{"formula": "hexagonal LaIrZn(11-20)", "sg": "No. 187", "case": "6.5 Å film", "xc": "DFT-r2SCAN", "surface formation energy [J/m^2]": 1.23}
{"formula": "hexagonal V5Cr(10-10)", "sg": "No. 194", "case": "4.3 Å film", "xc": "DFT-HSE06", "remark": "doubtful: it includes the strain energy of another functional's geometry", "surface formation energy [J/m^2]": 2.80}
{"formula": "monoclinic HfZr2Ti3N6", "sg": "No. 10", "case": "neutral missing titanium atom (v_Ti) (site 1 of 2), 24-atom cell, from the pure elements", "xc": "DFT-PBEsol", "E_f [eV]": 2.79}
{"formula": "h-gallium monotelluride", "case": "magnesium at the tellurium position (Mg_Te), 1 in 16", "xc": "MACE-MPA-0+D3(BJ) (machine-learned potential)", "ΔE_sub [eV]": 1.52}
{"formula": "rhombohedral AcFBrI", "sg": "No. 160", "case": "freestanding sheet, 3 layers", "xc": "HSEsol", "computed E_g^dir [eV]": 4.308, "m_h* (harmonic average over directions) [m_e]": 0.688}
{"formula": "B1 lead sulphide", "case": "palladium at the lead position (Pd_Pb), 1 in 16", "xc": "DFT-PBEsol", "ΔE_sub [eV]": 2.22}
{"formula": "trigonal NaLi2LaP2(10-10)", "sg": "No. 164", "case": "11.1 Å film", "xc": "BLYP+D3", "valence band maximum below the vacuum level [eV]": 3.34}
{"formula": "rhombohedral NbS2 (niobium(IV) sulfide)", "sg": "No. 160", "case": "freestanding sheet, 1 layer", "xc": "vdW-DF2", "energy of cleavage [J/m^2]": 0.38}